Relaxed structures from a DFT study of these cases:
- an N vacancy with added 2 F near the interface of Al2O3 on Al0.25Ga0.75N(0001)
- an N vacancy near the interface of Al2O3 on Al0.25Ga0.75N(0001)

They can include metastable forms and reference structures, such as a clean host or a free molecule. Learned potentials proposed many of the starting structures, and made any amorphous part.

A periodic cell (Al71F2Ga56H4N74O79, charge +2, net moment 1 μB), relaxed in r2SCAN:
286
Lattice="11.4785 0 0 -0.4415 11.47 0 -0.3357 -0.4538 23.5157" pbc="T T T"
N 3.508 0.891 0.018
N 2.541 3.999 0.12
N 10.944 4.79 0.095
N 7.844 5.495 0.067
N 0.803 10.091 0.051
N 0.373 1.681 0.191
N 8.732 2.396 0.165
N 4.711 6.294 0.201
N 6.926 8.583 0.18
N 3.955 9.332 0.245
N 6.545 0.148 0.328
N 1.738 7.082 0.265
N 10.041 7.848 0.316
N 9.119 10.921 0.326
N 5.617 3.165 0.457
Ga 2.191 2.178 0.732
Ga 10.496 3.002 0.743
Al 5.167 1.362 0.809
Ga 7.452 3.746 0.761
Ga 4.275 4.524 0.818
Ga 1.21 5.26 0.789
Ga 9.582 6.011 0.801
Ga 6.545 6.765 0.788
Al 3.484 7.584 0.839
Ga 0.355 8.352 0.84
Ga 2.562 10.617 0.751
Ga 10.961 11.338 0.797
Al 8.294 0.713 0.889
Ga 8.671 9.092 0.898
Al 5.676 9.818 0.858
N 5.179 1.373 2.724
N 2.165 2.173 2.705
N 10.527 2.974 2.696
N 7.43 3.738 2.728
N 1.243 5.311 2.743
N 6.528 6.801 2.739
N 3.403 7.565 2.726
N 5.669 9.886 2.741
N 2.558 10.672 2.716
N 10.957 11.374 2.739
N 8.254 0.685 2.762
N 4.314 4.507 2.755
N 9.621 6.021 2.755
N 0.4 8.309 2.781
N 8.73 9.094 2.813
Al 6.531 0.163 3.346
Ga 0.368 1.698 3.34
Ga 5.653 3.207 3.313
Ga 2.54 3.986 3.343
Ga 3.878 9.367 3.339
Al 3.439 0.927 3.353
Ga 8.76 2.468 3.366
Ga 10.956 4.753 3.372
Ga 7.849 5.526 3.372
Ga 4.759 6.307 3.367
Al 1.687 7.051 3.368
Ga 10.078 7.813 3.376
Ga 6.962 8.583 3.409
Ga 0.81 10.115 3.383
Ga 9.178 10.89 3.39
N 6.558 0.166 5.232
N 3.42 0.905 5.275
N 0.316 1.727 5.298
N 8.8 2.481 5.317
N 5.666 3.247 5.259
N 2.553 3.997 5.29
N 10.941 4.715 5.332
N 7.826 5.565 5.316
N 4.805 6.33 5.32
N 1.677 7.047 5.269
N 10.045 7.85 5.326
N 3.855 9.392 5.29
N 0.834 10.132 5.33
N 9.192 10.844 5.343
N 6.998 8.573 5.359
Ga 5.241 1.451 5.823
Ga 8.313 0.683 5.924
Ga 2.086 2.222 5.898
Al 10.518 2.97 5.94
Ga 7.44 3.753 5.903
Ga 4.331 4.521 5.883
Ga 1.231 5.272 5.947
Ga 9.624 6.04 5.912
Al 6.543 6.821 5.913
Ga 3.437 7.595 5.92
Ga 0.354 8.334 5.928
Al 8.746 9.095 5.928
Ga 5.641 9.871 5.92
Al 2.557 10.616 5.894
Ga -0.074 -0.077 5.956
N 5.253 1.483 7.759
N 10.522 2.918 7.848
N 4.282 4.509 7.83
N 6.544 6.827 7.799
N 8.761 9.112 7.825
N 2.577 10.621 7.812
N -0.036 -0.039 7.92
N 8.314 0.716 7.884
N 2.071 2.245 7.896
N 7.471 3.726 7.854
N 1.272 5.237 7.927
N 9.639 6.029 7.851
N 3.445 7.655 7.877
N 0.36 8.332 7.877
N 5.585 9.894 7.877
Ga 3.466 0.967 8.151
Al 8.771 2.466 8.446
Ga 5.666 3.268 8.403
Ga 4.769 6.321 8.405
Ga 6.971 8.636 8.444
Ga 6.534 0.206 8.479
Al 0.342 1.701 8.533
Al 2.588 3.979 8.473
Ga 10.921 4.734 8.491
Ga 7.863 5.55 8.451
Ga 1.691 7.073 8.495
Ga 10.066 7.808 8.494
Al 3.858 9.408 8.499
Ga 0.815 10.104 8.541
Ga 9.216 10.891 8.499
F 3.834 1.196 10.02
N 8.78 2.487 10.331
N 5.664 3.343 10.342
N 4.771 6.299 10.325
N 2.662 3.973 10.4
N 7.835 5.579 10.4
N 10.042 7.765 10.439
N 6.927 8.723 10.379
N 3.819 9.472 10.413
N 9.233 10.888 10.448
N 6.501 0.213 10.462
N 0.274 1.706 10.482
N 10.886 4.715 10.46
N 1.704 7.054 10.469
N 0.81 10.004 10.499
Ga 7.456 3.78 10.902
Ga 1.233 5.247 10.877
Ga 6.511 6.885 10.948
Al 10.438 2.965 11.04
Al 4.403 4.582 10.978
Ga 3.506 7.599 10.986
Ga 8.741 9.116 11.009
Al 5.591 9.926 11.017
Ga 8.338 0.696 11.058
Ga 5.403 1.627 11.069
Ga 0.299 8.227 11.134
Ga -0.052 -0.185 11.209
Ga 1.893 2.407 11.2
Ga 9.554 6.026 11.168
Al 2.418 10.355 11.358
F 2.489 0.634 11.672
H 8.329 0.724 12.591
O 7.329 3.35 12.719
O 4.753 4.769 12.731
O 1.136 5.076 12.697
O 6.617 7.318 12.72
O 4.703 2.039 12.767
O 3.895 7.472 12.785
O 9.069 8.951 12.826
O 5.362 9.889 12.754
O 10.393 3.022 12.861
O 9.034 6.1 13.001
O 0.226 7.896 13.036
O -0.232 10.719 13.008
O 1.824 2.616 13.068
O 2.583 10.326 13.112
Al 5.691 3.398 13.61
Al 8.169 7.627 13.555
Al 8.756 2.842 13.74
Al 0.449 3.698 13.723
Al 5.361 8.258 13.71
Al 3.997 6.024 13.8
Al 0.852 6.428 13.792
Al 4.177 10.644 13.892
Al 3.292 2.181 13.952
Al 10.564 9.168 13.972
Al 1.152 11.061 14.232
O 8.708 1.267 14.611
O -0.331 5.345 14.598
O 2.416 6.173 14.659
O 5.557 0.398 14.781
O 4.163 3.528 14.795
Al 9.36 5.702 14.785
O 6.994 8.529 14.753
O 3.116 0.648 14.877
O 5.13 6.723 14.918
O 4.357 9.253 14.94
O 6.716 2.903 15.045
O 9.057 3.945 15.042
O 9.646 7.591 14.989
O 0.467 0.752 15.107
O 9.467 10.18 15.127
O 0.703 9.582 15.161
Al 10.179 0.427 15.264
Al 7.062 1.074 15.414
O 0.819 3.357 15.439
O 7.569 5.856 15.485
Al 7.997 9.533 15.853
Al 6.525 7.209 16.011
Al 7.53 4.141 16.134
Al 4.539 0.74 16.309
Al -0.115 4.742 16.367
Al 2.363 6.351 16.427
O 7.258 11.006 16.407
Al 0.522 1.923 16.548
Al 4.347 3.861 16.533
Al 4.048 9.011 16.608
O 10.288 1.284 16.785
O 9.76 5.686 16.83
O 2.523 8.095 16.764
Al 0.978 9.084 16.81
O 0.743 6.155 16.883
Al 9.658 7.472 16.912
O 6.147 1.351 17.012
O 3.777 2.247 17.014
O 7.995 8.151 16.983
O 5.934 4.472 17.109
O 5.33 7.917 17.238
O 3.261 5.087 17.277
O 10.796 8.777 17.343
O 3.939 10.675 17.29
O -0.22 3.407 17.584
O 8.469 3.712 17.661
Al 7.152 0.298 17.92
O 1.51 1.304 17.988
Al 9.593 2.391 17.962
O 1.571 9.811 18.384
Al 3.102 2.17 18.627
Al 9.072 5.256 18.564
O 8.454 1.129 18.669
Al 5.901 4.618 18.891
O 9.717 7.101 18.888
Al 5.074 7.59 18.959
Al 10.252 9.199 19.013
Al 1.499 -0.103 19.136
O 5.884 10.729 19.087
O 2.096 3.565 19.196
Al 2.925 5.204 19.219
O 8.657 10.036 19.205
Al 4.068 10.588 19.208
O -0.649 10.918 19.226
O 4.807 3.23 19.314
O 4.653 5.92 19.276
O 3.747 8.74 19.251
Al 0.257 3.357 19.358
O 1.687 6.548 19.359
O 3.398 0.573 19.475
O 10.547 2.048 19.493
O 10.62 4.827 19.535
Al 1.95 8.355 19.529
Al 9.816 0.39 19.572
O 7.49 5.129 19.556
Al -0.182 6.57 19.708
Al 7.085 9.624 19.732
O 6.502 8.02 19.812
O 0.122 8.423 19.965
O 1.605 -0.326 21.034
Al 5.193 2.883 21.01
O 3.051 5.024 21.142
O 0.558 3.515 21.226
O 3.988 10.535 21.178
O 9.232 0.53 21.293
O 2.056 8.591 21.342
O 6.604 1.98 21.358
O 5.75 4.603 21.45
O 3.532 2.253 21.477
O 8.89 3.745 21.46
Al 7.556 5.028 21.512
O 10.816 6.283 21.468
O 7.21 9.68 21.505
Al 3.221 0.395 21.552
O 8.003 6.819 21.601
O 4.818 7.539 21.585
O 10 9.195 21.599
Al 0.476 9.518 21.623
Al 10.573 4.453 21.688
Al 6.622 7.985 21.749
Al 8.284 2.03 21.793
Al 2.257 3.556 21.756
Al 4.459 5.795 21.852
Al 3.677 8.922 21.895
Al 9.616 7.452 22.004
Al 8.728 10.392 22.026
H 0.039 1.209 22.684
H 6.22 -0.306 22.817
H 1.364 6.655 22.76

A periodic cell (Al71F2Ga56H4N74O79, charge +3), relaxed in r2SCAN:
286
Lattice="11.4785 0 0 -0.4415 11.47 0 -0.3357 -0.4538 23.5157" pbc="T T T"
N 3.502 0.891 0.033
N 2.537 3.996 0.133
N 10.942 4.788 0.112
N 7.84 5.493 0.091
N 0.799 10.09 0.066
N 0.365 1.68 0.207
N 8.721 2.398 0.179
N 4.708 6.287 0.22
N 6.921 8.585 0.193
N 6.536 0.15 0.345
N 1.733 7.075 0.278
N 10.036 7.844 0.33
N 3.947 9.33 0.257
N 9.112 10.922 0.338
N 5.61 3.164 0.416
Ga 2.187 2.174 0.74
Ga 7.408 3.732 0.749
Al 5.167 1.39 0.808
Ga 10.486 3 0.751
Ga 4.294 4.493 0.812
Ga 1.211 5.252 0.8
Ga 9.577 6.005 0.81
Ga 6.539 6.764 0.79
Al 3.479 7.577 0.846
Ga 0.352 8.348 0.845
Ga 2.56 10.617 0.759
Ga 10.955 11.334 0.806
Al 8.283 0.711 0.898
Ga 8.666 9.091 0.901
Al 5.666 9.82 0.867
N 5.168 1.36 2.744
N 2.156 2.158 2.723
N 10.518 2.959 2.712
N 7.414 3.721 2.749
N 3.397 7.548 2.736
N 2.55 10.659 2.732
N 8.243 0.673 2.779
N 4.309 4.486 2.775
N 1.237 5.292 2.759
N 9.615 6.005 2.771
N 6.523 6.786 2.752
N 0.395 8.295 2.792
N 8.727 9.081 2.823
N 5.662 9.876 2.757
N 10.949 11.362 2.755
Ga 0.362 1.685 3.35
Ga 5.64 3.18 3.326
Ga 3.869 9.35 3.34
Al 6.516 0.154 3.359
Al 3.431 0.911 3.362
Ga 8.754 2.454 3.371
Ga 2.533 3.968 3.353
Ga 10.951 4.736 3.381
Ga 7.843 5.509 3.373
Ga 4.752 6.287 3.365
Al 1.681 7.033 3.372
Ga 10.074 7.799 3.374
Ga 6.957 8.569 3.403
Ga 0.804 10.099 3.385
Ga 9.169 10.878 3.391
N 6.536 0.153 5.259
N 3.406 0.877 5.299
N 0.309 1.706 5.322
N 8.79 2.462 5.333
N 5.657 3.204 5.294
N 2.55 3.967 5.314
N 10.936 4.686 5.348
N 7.822 5.527 5.328
N 4.799 6.292 5.324
N 1.668 7.018 5.276
N 10.04 7.821 5.333
N 3.845 9.361 5.298
N 0.824 10.107 5.342
N 6.996 8.542 5.357
N 9.181 10.822 5.352
Ga 8.3 0.664 5.92
Ga 5.209 1.419 5.871
Ga 2.081 2.193 5.913
Ga 7.426 3.72 5.927
Ga 4.33 4.488 5.903
Ga 9.621 6.011 5.915
Al 6.536 6.79 5.905
Ga 3.432 7.557 5.912
Ga 0.349 8.306 5.927
Al 8.74 9.066 5.915
Ga 5.638 9.836 5.904
Al 2.549 10.584 5.895
Ga -0.084 -0.101 5.952
Al 10.508 2.946 5.959
Ga 1.224 5.245 5.954
N 6.541 6.784 7.791
N 8.764 9.072 7.823
N 2.57 10.571 7.825
N -0.046 -0.069 7.929
N 8.3 0.69 7.887
N 5.192 1.427 7.859
N 2.065 2.205 7.945
N 10.507 2.882 7.882
N 7.454 3.681 7.889
N 4.289 4.459 7.855
N 1.266 5.2 7.938
N 9.639 5.994 7.857
N 3.444 7.597 7.869
N 0.361 8.297 7.882
N 5.592 9.843 7.852
Ga 3.415 0.903 8.202
Ga 4.774 6.274 8.412
Ga 6.972 8.587 8.428
Ga 6.524 0.146 8.472
Al 8.755 2.431 8.476
Ga 5.654 3.214 8.472
Al 2.589 3.954 8.483
Ga 10.918 4.703 8.511
Ga 7.86 5.518 8.452
Ga 1.691 7.034 8.498
Ga 10.073 7.771 8.498
Al 3.875 9.343 8.461
Ga 0.8 10.066 8.537
Ga 9.198 10.86 8.456
Al 0.33 1.666 8.555
N 4.785 6.243 10.33
N 6.519 0.128 10.407
N 8.763 2.448 10.388
N 5.658 3.246 10.413
N 2.67 3.948 10.404
N 7.852 5.568 10.39
N 10.086 7.739 10.444
N 6.952 8.665 10.36
N 3.866 9.397 10.359
N 9.253 10.818 10.419
F 3.236 0.735 10.526
N 0.305 1.659 10.521
N 10.89 4.676 10.482
N 1.711 7.023 10.473
N 0.854 10.024 10.503
Ga 7.453 3.795 10.937
Ga 1.231 5.222 10.898
Al 4.405 4.531 11.011
Ga 6.517 6.845 10.962
Ga 3.519 7.555 10.971
Ga 8.754 9.053 10.999
Al 5.619 9.86 10.979
Ga 8.342 0.653 11.08
Al 10.437 2.93 11.089
Ga -0.052 -0.212 11.222
Ga 1.922 2.397 11.186
Ga 9.567 6.006 11.189
Ga 0.343 8.231 11.153
Al 2.534 10.44 11.159
Ga 5.623 1.562 11.316
H 9.291 0.554 12.432
F 7.03 1.191 12.598
O 4.71 4.812 12.75
O 1.175 5.017 12.723
O 6.617 7.336 12.719
O 5.357 9.894 12.713
O 4.625 2.13 12.799
O 7.337 3.658 12.777
O 3.874 7.506 12.774
O 9.082 8.962 12.816
O 10.366 3.043 12.89
O 2.623 10.804 12.881
O 1.81 2.455 13.037
O 9.052 6.129 13.009
O 0.255 7.892 13.046
O -0.213 10.725 13.002
Al 5.677 3.483 13.638
Al 8.17 7.644 13.563
Al 0.429 3.661 13.733
Al 5.349 8.287 13.699
Al 8.678 2.92 13.777
Al 3.977 6.069 13.812
Al 0.855 6.403 13.798
Al 4.189 10.711 13.813
Al 3.282 2.212 14.02
Al 10.585 9.184 13.981
Al 1.133 11.183 14.232
O 8.701 1.28 14.537
O -0.338 5.341 14.594
O 2.409 6.198 14.672
O 6.983 8.569 14.743
O 5.499 0.431 14.776
O 4.162 3.577 14.834
Al 9.358 5.723 14.807
O 5.119 6.783 14.91
O 4.26 9.305 14.861
O 3.052 0.714 14.982
O 6.754 2.923 15.018
O 9.651 7.618 14.987
O 0.415 0.817 15.074
O 9.074 3.965 15.095
O 0.755 9.662 15.136
O 9.477 10.206 15.111
Al 10.146 0.465 15.246
Al 7.036 1.082 15.36
O 0.865 3.371 15.433
O 7.554 5.878 15.481
Al 8.007 9.559 15.842
Al 6.525 7.245 16.009
Al 7.526 4.165 16.16
Al 4.506 0.762 16.322
Al -0.118 4.759 16.366
Al 2.349 6.382 16.442
O 7.257 11.037 16.368
Al 0.51 1.946 16.554
Al 4.335 3.893 16.575
Al 4.033 9.047 16.556
O 2.516 8.127 16.75
O 10.261 1.314 16.77
O 9.75 5.714 16.825
Al 0.99 9.14 16.798
O 0.727 6.179 16.877
Al 9.667 7.498 16.919
O 6.141 1.37 16.977
O 7.997 8.178 16.969
O 3.781 2.281 17.051
O 5.933 4.486 17.131
O 5.319 7.967 17.215
O 3.251 5.125 17.296
O 10.804 8.814 17.324
O 3.935 10.687 17.283
O -0.223 3.423 17.571
O 8.462 3.738 17.681
Al 7.14 0.319 17.894
O 1.499 1.326 17.992
Al 9.575 2.408 17.965
O 1.569 9.835 18.387
Al 9.071 5.28 18.569
O 8.444 1.136 18.661
Al 3.103 2.193 18.659
Al 5.898 4.631 18.924
O 9.721 7.131 18.878
Al 5.065 7.615 18.94
Al 10.257 9.225 19.003
Al 1.496 -0.082 19.142
O 5.88 10.746 19.07
O 2.087 3.589 19.206
Al 2.921 5.228 19.237
O 8.657 10.047 19.212
Al 4.063 10.597 19.205
O -0.654 10.942 19.22
O 4.652 5.944 19.28
O 3.739 8.753 19.264
O 4.803 3.247 19.356
Al 0.25 3.376 19.357
O 1.681 6.569 19.362
O 3.387 0.578 19.477
O 10.532 2.071 19.488
O 10.62 4.851 19.525
Al 1.944 8.376 19.534
Al 9.807 0.405 19.573
O 7.494 5.151 19.569
Al -0.185 6.59 19.712
Al 7.078 9.646 19.733
O 6.489 8.04 19.809
O 0.116 8.445 19.966
O 1.593 -0.317 21.044
Al 5.186 2.893 21.065
O 0.548 3.527 21.231
O 3.047 5.036 21.157
O 3.984 10.546 21.186
O 9.236 0.541 21.3
O 6.617 1.988 21.343
O 2.047 8.6 21.352
O 3.506 2.253 21.474
O 8.892 3.758 21.472
O 5.755 4.626 21.456
Al 7.557 5.039 21.509
O 10.808 6.293 21.472
O 7.204 9.691 21.51
Al 3.211 0.398 21.562
O 7.995 6.829 21.615
O 4.814 7.548 21.604
O 9.998 9.202 21.619
Al 0.469 9.527 21.631
Al 10.571 4.464 21.703
Al 6.613 7.997 21.749
Al 8.29 2.039 21.799
Al 2.247 3.564 21.763
Al 4.456 5.806 21.866
Al 3.671 8.93 21.9
Al 9.611 7.461 22.015
Al 8.724 10.4 22.032
H 0.032 1.205 22.7
H 6.211 -0.305 22.834
H 1.358 6.647 22.772

A periodic cell (Al71F2Ga56H4N74O79, charge +3), relaxed in r2SCAN:
286
Lattice="11.4785 0 0 -0.4415 11.47 0 -0.3357 -0.4538 23.5157" pbc="T T T"
N 3.506 0.893 0.02
N 2.544 4 0.124
N 10.945 4.793 0.098
N 7.844 5.498 0.1
N 0.804 10.092 0.053
N 0.369 1.684 0.191
N 8.727 2.401 0.17
N 4.714 6.291 0.214
N 6.926 8.584 0.189
N 3.954 9.332 0.246
N 6.543 0.153 0.329
N 1.738 7.083 0.266
N 10.04 7.848 0.322
N 9.118 10.921 0.328
N 5.617 3.169 0.426
Ga 2.19 2.177 0.727
Ga 10.495 3.006 0.739
Ga 7.418 3.733 0.738
Ga 2.564 10.619 0.748
Al 5.171 1.387 0.793
Ga 4.295 4.501 0.802
Ga 1.214 5.261 0.785
Ga 9.587 6.011 0.803
Ga 6.542 6.769 0.789
Al 3.483 7.585 0.839
Ga 0.357 8.354 0.839
Ga 10.961 11.339 0.793
Al 8.292 0.712 0.885
Ga 8.672 9.094 0.898
Al 5.671 9.824 0.856
N 5.178 1.379 2.726
N 2.162 2.175 2.703
N 10.525 2.977 2.697
N 7.42 3.741 2.741
N 1.24 5.313 2.742
N 3.401 7.567 2.728
N 5.668 9.89 2.741
N 2.556 10.674 2.716
N 10.956 11.376 2.737
N 8.254 0.688 2.761
N 4.314 4.507 2.765
N 9.621 6.025 2.762
N 6.526 6.808 2.751
N 0.399 8.312 2.782
N 8.73 9.097 2.817
Al 6.53 0.165 3.339
Al 3.435 0.928 3.346
Ga 0.368 1.698 3.337
Ga 5.643 3.201 3.309
Ga 2.531 3.987 3.335
Ga 3.876 9.371 3.336
Ga 8.764 2.465 3.356
Ga 10.957 4.755 3.37
Ga 7.85 5.533 3.364
Ga 4.752 6.312 3.362
Al 1.685 7.054 3.366
Ga 10.081 7.82 3.373
Ga 6.961 8.593 3.407
Ga 0.811 10.118 3.379
Ga 9.18 10.894 3.386
N 6.556 0.17 5.229
N 3.42 0.908 5.272
N 0.315 1.73 5.296
N 8.795 2.487 5.313
N 5.667 3.251 5.262
N 2.554 3.999 5.286
N 10.941 4.72 5.332
N 7.827 5.565 5.315
N 4.802 6.33 5.318
N 1.675 7.05 5.269
N 10.044 7.853 5.327
N 3.854 9.394 5.289
N 0.832 10.135 5.328
N 9.191 10.848 5.341
N 6.997 8.578 5.359
Ga 5.237 1.45 5.82
Ga 8.31 0.683 5.918
Ga 2.086 2.223 5.895
Al 10.52 2.974 5.936
Ga 7.437 3.753 5.904
Ga 4.328 4.523 5.884
Ga 1.232 5.276 5.946
Ga 9.629 6.044 5.909
Al 6.54 6.827 5.906
Ga 3.433 7.599 5.917
Ga 0.355 8.339 5.926
Al 8.745 9.099 5.924
Ga 5.638 9.873 5.917
Al 2.555 10.618 5.891
Ga -0.074 -0.074 5.953
N 5.253 1.485 7.755
N 10.519 2.919 7.845
N 4.282 4.51 7.828
N 9.638 6.03 7.848
N 6.544 6.826 7.795
N 8.76 9.113 7.825
N 2.576 10.622 7.809
N -0.037 -0.039 7.918
N 8.314 0.717 7.88
N 2.07 2.246 7.892
N 7.472 3.727 7.854
N 1.271 5.238 7.923
N 3.445 7.654 7.873
N 0.36 8.332 7.875
N 5.585 9.897 7.875
Ga 3.464 0.967 8.151
Al 8.772 2.466 8.443
Ga 5.664 3.269 8.405
Ga 4.766 6.322 8.406
Ga 6.97 8.637 8.442
Ga 6.533 0.208 8.475
Al 0.342 1.702 8.534
Al 2.586 3.979 8.474
Ga 10.922 4.735 8.492
Ga 7.863 5.552 8.454
Ga 1.69 7.072 8.495
Ga 10.068 7.811 8.494
Al 3.855 9.409 8.499
Ga 0.816 10.105 8.542
Ga 9.218 10.893 8.493
F 3.842 1.191 10.014
N 8.778 2.482 10.332
N 5.663 3.343 10.34
N 4.771 6.299 10.323
N 2.662 3.972 10.398
N 7.836 5.578 10.399
N 10.042 7.763 10.437
N 6.927 8.722 10.375
N 3.819 9.472 10.41
N 9.235 10.886 10.445
N 6.503 0.215 10.461
N 0.274 1.706 10.48
N 10.885 4.714 10.458
N 1.705 7.052 10.465
N 0.809 10.002 10.498
Ga 7.454 3.779 10.903
Ga 1.234 5.246 10.879
Ga 8.337 0.692 11.046
Al 10.439 2.965 11.043
Al 4.402 4.581 10.981
Ga 6.511 6.881 10.951
Ga 3.506 7.6 10.988
Ga 8.741 9.113 11.009
Al 5.588 9.924 11.018
Ga 5.4 1.628 11.073
Ga 0.301 8.225 11.137
Ga -0.047 -0.184 11.212
Ga 1.892 2.408 11.204
Ga 9.556 6.023 11.174
Al 2.419 10.355 11.358
F 2.487 0.634 11.661
H 8.344 0.679 12.59
O 7.328 3.338 12.713
O 4.757 4.768 12.731
O 1.136 5.076 12.696
O 6.623 7.325 12.716
O 4.699 2.039 12.765
O 3.9 7.472 12.782
O 9.075 8.949 12.821
O 5.363 9.892 12.752
O 10.39 3.024 12.86
O 9.033 6.095 13.001
O 0.228 7.893 13.033
O -0.23 10.72 13.007
O 1.823 2.614 13.068
O 2.584 10.329 13.11
Al 5.69 3.394 13.614
Al 8.174 7.626 13.561
Al 8.753 2.851 13.745
Al 0.448 3.698 13.727
Al 5.365 8.26 13.713
Al 4 6.025 13.801
Al 0.855 6.426 13.796
Al 4.177 10.645 13.893
Al 3.289 2.179 13.956
Al 10.57 9.166 13.976
Al 1.155 11.061 14.236
O 8.707 1.256 14.579
O -0.329 5.343 14.598
O 2.42 6.171 14.659
O 5.555 0.401 14.779
O 4.167 3.522 14.797
Al 9.363 5.7 14.792
O 6.997 8.53 14.752
O 3.115 0.647 14.881
O 5.136 6.725 14.913
O 4.36 9.254 14.939
O 6.728 2.9 15.04
O 9.061 3.942 15.05
O 9.644 7.589 14.985
O 0.469 0.749 15.11
O 9.468 10.179 15.122
O 0.702 9.577 15.157
Al 10.181 0.427 15.255
Al 7.063 1.07 15.411
O 0.821 3.357 15.44
O 7.57 5.854 15.488
Al 7.999 9.535 15.853
Al 6.528 7.21 16.013
Al 7.529 4.139 16.139
Al 4.539 0.741 16.312
Al -0.11 4.742 16.369
Al 2.365 6.352 16.428
O 7.264 11.011 16.404
Al 4.343 3.859 16.536
Al 0.521 1.924 16.55
Al 4.05 9.011 16.608
O 10.277 1.297 16.77
O 9.763 5.686 16.828
O 2.526 8.096 16.763
Al 0.979 9.08 16.809
O 0.744 6.159 16.881
Al 9.658 7.471 16.913
O 6.149 1.352 17.009
O 3.779 2.247 17.023
O 7.997 8.154 16.983
O 5.932 4.463 17.112
O 5.331 7.915 17.238
O 3.261 5.086 17.282
O 10.795 8.776 17.342
O 3.942 10.674 17.291
O -0.219 3.408 17.587
O 8.468 3.715 17.666
Al 7.151 0.298 17.92
O 1.508 1.308 17.992
Al 9.591 2.392 17.963
O 1.571 9.808 18.384
Al 3.107 2.17 18.639
Al 9.076 5.255 18.562
O 8.455 1.127 18.671
Al 5.898 4.606 18.894
O 9.715 7.095 18.889
Al 5.075 7.585 18.958
Al 10.255 9.203 19.009
Al 1.499 -0.104 19.133
O 5.885 10.725 19.087
O 2.098 3.565 19.207
Al 2.925 5.205 19.224
O 8.659 10.033 19.218
Al 4.069 10.585 19.208
O -0.649 10.92 19.219
O 4.813 3.223 19.34
O 4.656 5.914 19.283
O 3.749 8.736 19.257
Al 0.259 3.353 19.36
O 1.685 6.547 19.363
O 3.395 0.567 19.478
O 10.543 2.049 19.495
O 10.619 4.824 19.545
Al 1.95 8.354 19.529
Al 9.817 0.389 19.574
O 7.489 5.125 19.557
Al -0.182 6.571 19.71
Al 7.084 9.62 19.734
O 6.501 8.014 19.818
O 0.119 8.424 19.966
O 1.6 -0.329 21.035
Al 5.19 2.881 21.047
O 0.555 3.51 21.233
O 3.052 5.024 21.151
O 3.988 10.535 21.181
O 9.238 0.53 21.299
O 6.616 1.973 21.347
O 2.053 8.587 21.345
Al 3.216 0.391 21.548
O 3.518 2.246 21.474
O 8.889 3.749 21.468
O 5.758 4.608 21.465
Al 7.557 5.026 21.482
O 10.816 6.285 21.473
O 7.209 9.674 21.51
O 7.999 6.808 21.615
O 4.818 7.536 21.596
O 10 9.191 21.609
Al 0.475 9.516 21.621
Al 10.575 4.457 21.683
Al 6.618 7.982 21.749
Al 8.293 2.029 21.79
Al 2.255 3.554 21.754
Al 4.459 5.794 21.857
Al 3.675 8.921 21.893
Al 9.616 7.451 22.007
Al 8.728 10.388 22.024
H 0.035 1.212 22.684
H 6.218 -0.303 22.818
H 1.365 6.658 22.761
